Simulation summary

(101) surface of α-cristobalite SiO₂ with 4.9 Q³ silanols/nm², gain peak (mostly the O-H stretch of weakly hydrogen-bonded OH bonded to Si; the 3rd highest in wavenumber of 3 such) in the infrared difference spectrum (after less before, reacting groups only, field normal to the surface, 20 cm-1 line width) of the step O-H* + MoOCl4 → O-MoOCl3* + HCl, cell covering 1.6 square nanometres by r2SCAN+rVV10 (remark: not checked against measurements; the product may have lower forms) -> ΔI_IR gained per cell (equal-height single line) 16 km/mol
m-HfO₂, lanthanum dopant on a hafnium site, charge +2, spin 3/2, about C1 symmetry, nucleus: Hf with 7 O at 2.05 to 2.18 Å, 7.86 Å from the atom with the most spin by HSE06 hybrid DFT (remark: a lower, rearranged state exists) -> local spin population from Voronoi analysis -0.024 electrons, s-projected spin magnetization within the atom's PAW sphere -0.001 electrons, p-projected spin magnetization within the atom's PAW sphere -0.001 electrons, d-projected spin magnetization within the atom's PAW sphere -0.024 electrons
theta-Al₂O₃, silicon dopant on an aluminum site, Al site with 4 O ligands, mean bond length 1.77 Å, net spin moment 1 μB when the charge is 0 and 0 μB when it is -1 by HISS (remark: one charge is never the lowest (negative U); a lower electronic state was found; such values missed their lab check) -> 0 K emission peak width (FWHM) for capture of a VBM hole by the -1 charge state 0.94 eV
amorphous mixed oxide of indium, gallium and zinc in the atomic proportions 1:3:2, O atom (bonded to 1 In, 1 Ga and 2 Zn; 3.38 Å from the defect) at an O vacancy holding one H (charge -1; as H on metal; the missing O was bonded to 2 Ga and 1 Zn; nearest metals Ga at 1.6 Å, Zn at 1.7 Å, Ga at 1.9 Å, Ga at 2.9 Å and Zn at 3.4 Å) by r2SCAN meta-GGA (remark: not checked against measurements; a learned potential made the glass; it may ionize in a larger cell; metals trap two of the electrons, and in HSE06 such forms are almost never as stable as charge +1; without the cell's charged background, about 0.2 eV higher per unit of positive charge; with the core hole its sign may differ) -> ΔE_B(O 1s, initial state) with respect to the pristine-film O average -0.05 eV, initial-state contribution to the O 1s binding energy shift, referenced to the same atom with no defect present -0.20 eV
adsorbate-free Rh(111) surface, ordered monolayer of the phosphonic acid C11H23O3P (R-PO(OH)2 → RPO3H* + ½ H2, R = undec-10-enyl), coverage 4.02 molecules nm⁻², 1 per surface cell by r2SCAN+rVV10 on rev-vdW-DF2 geometries (remark: this kind of calculation missed its lab check; such changes were mostly too negative) -> ΔΦ -1.38 eV
Ru(0001), with a quarter layer of O in hcp hollows (2×2), C atom (in C12H9Co2O6; bonded to C and 2 Co, and to 2 Ru of the surface) of reacted dicobalt hexacarbonyl tert-butylacetylene (split into C12H9Co2O6 (on O and Ru) and H (on Ru)), coverage 0.57 per nm² by RPBE ΔSCF on r2SCAN+rVV10 geometries (remark: not checked against measurements; other products may be lower) -> core-level C 1s binding-energy shift (relative to C bonded to H, C and 2 Co in gaseous CCTBA, after adding the adsorbate-free surface's work function) -1.08 eV